Calculated properties

CoNiSi4 (P4/mmm), Ru substituting for Co, 1 in 4 by revTPSS (remark: doubtful: it includes the strain energy of another functional's geometry) → substitutional energy 0.98 eV
ordered Ga0.5Al0.5N (P3m1) by TPSS → calculated largest spacing between adjacent energy levels near the Fermi level 2.560 eV, calculated energy of the lowest unoccupied state relative to the highest occupied state 2.560 eV